Computed values

[transition-state theory on rev-vdW-DF2//r2SCAN+rVV10] α-quartz SiO₂(10-10) with a vicinal silanol density of 7.6 nm⁻², etch step (*O)SiF3 + HF(g) + NH3(g) → *OH + NH3(g) + SiF4(g) (HF breaking the last Si-O back bond, with NH3 as the proton's relay; once the site has reacted with 2 HF), 1.31 nm² surface cell (remark: r2SCAN+rVV10 missed its lab check on barriers; a higher saddle may lie on the way; a proton is already shared or passed in the adsorbed state; the products lie above the transition state): log10 of the rate constant of crossing the barrier in s⁻¹ (from the adsorbed state, 25 °C) = -10.6, log10 of the rate constant of crossing the barrier in s⁻¹ (from the adsorbed state, 250 °C) = -0.6, log10 of the rate constant of crossing the barrier in s⁻¹ (from the adsorbed state, 600 °C) = 4.8
[transition-state theory on HSE06-D3(BJ)//r2SCAN+rVV10 with a ωB97M-V cluster correction] (110) surface of silicon with every outermost atom terminated by a single hydrogen atom, etch step (*Si)(*SiH)SiCl2 + HCl(g) → (*Si)SiCl3 + *SiH2 (HCl breaking the Si-Si chain bond; once the site has reacted with 1 HCl), 1.25 nm² surface cell (remark: r2SCAN+rVV10 missed its lab check on barriers): log10 of the rate constant of crossing the barrier in s⁻¹ (from the adsorbed state, 25 °C) = -19.8, log10 of the rate constant of crossing the barrier in s⁻¹ (from the adsorbed state, 250 °C) = -6.3